Computed values

## RuF5 on the mixed aluminum/ruthenium-terminated RuAl (110) surface
detailed balance with unit sticking on optB88-vdW//rev-vdW-DF2 results
remark: the same calculation in rev-vdW-DF2 missed its lab check on binding energies
log10 of the desorption rate constant in s⁻¹ at 200 °C: -41.7
log10 of the desorption rate constant in s⁻¹ at 300 °C: -31.3
log10 of the desorption rate constant in s⁻¹ at 400 °C: -24.0

## ZrCl3 adsorbed on Al-terminated D023-ZrAl3(110)
detailed balance with unit sticking on rev-vdW-DF2 results
remark: this method missed its lab check on binding energies
log10 of the desorption rate constant in s⁻¹ at 200 °C: -12.9
log10 of the desorption rate constant in s⁻¹ at 300 °C: -7.6
log10 of the desorption rate constant in s⁻¹ at 400 °C: -3.9